Simulation summary

shorted SrRuO3(001)/BaTiO3(001)/SrRuO3(001) MFM stack (tetragonal P4mm ferroelectric, RuO2 electrode termination), 17 cation planes thick, ending in BaO, cubic perovskite SrRuO3 strained to fit the film, abrupt single-domain model, with Ca in place of all the outermost cations at its top interface, polarized away from the top interface, planes counted from the interface that the polarization points away from by r2SCAN+rVV10 (remark: not checked against measurements) => average Bader charge of the cations in cation plane 7 1.56 e, average Bader charge of the cations in cation plane 8 2.30 e, average Bader charge of the cations in cation plane 9 1.56 e, average Bader charge of the cations in cation plane 10 2.30 e, average Bader charge of the cations in cation plane 11 1.56 e, average Bader charge of the cations in cation plane 12 2.30 e
dissociation of CH2C(C)NH2* into CH2CC* and NH2* on Mo/N-terminated β-Mo2N(001) by r2SCAN+rVV10//rev-vdW-DF2 (remark: not checked against measurements; the program warned about an electronic state) => reaction energy for separately adsorbed reactants and products -0.42 eV